Computed values

formula & space group & system & method & remark & electron effective mass [mₑ] & observed \\
\hline
C₇H₅ClO₂ & P2₁ & - & r2SCAN+rVV10 & doubtful & 3.31 & - \\
CuScF₄ & P4̄3m & at p = 4 GPa & DFT-PBEsol & - & 0.63 & - \\
Tl₄F₃Br & Pmmm & - & WC & - & 0.37 & - \\
delta-VPO₅ & - & uniaxial [001] strain of +1% & r2SCAN+D3(BJ) & - & 2.95 & - \\
ZrPtS₄ & P2/m & +1% (100) biaxial strain & DFT (LDA) & - & 0.43 & - \\
chalcopyrite CuGaS₂ & I4̄2d & uniaxial [100] strain of -0.75% & DFT-HSE06 & - & 0.20 & unstrained CuGaS2 (I-42d): electron mass = 0.13 m_e (phase-shift-difference) \\
double perovskite Ba₂ZnWO₆ & - & - & DFT-PBEsol & - & 1.45 & - \\
CsZnP & P6̄m2 & -2.4% strain along [11̄00], no Poisson relaxation & vdW-DF2 & - & 0.10 & - \\
LaLuSc₂Se₆ & P3m1 & - & DFT-r2SCAN & doubtful: the cell's symmetry or starting geometry may have kept it from a lower structure & 0.50 & - \\
ordered Si₀.₅Ge₀.₅C & P3m1 & - & DFT-HSE06 & - & 0.38 & - \\
AgBC₄N₄ & P4̄3m & - & GLLB-SC & doubtful: the differences between the cells may be largely numerical noise or rounding & 2.55 & - \\
LaCdPO & R3̄m & - & TASK & - & 0.98 & - \\
C₃H₉In & P4₂/n & at p = 1.5 GPa & HSE06+D3(BJ) & - & 0.80 & - \\
Ca2AlNS2 & Cmc21 & - & DFT-r2SCAN & doubtful & 0.62 & - \\
C₄Cl₄S₃ & P1̄ & at p = 2 GPa & HSE06+D3 & - & 1.17 & - \\
Cs2SiCl5Br & I4mm & - & DFT-r2SCAN & - & 0.64 & - \\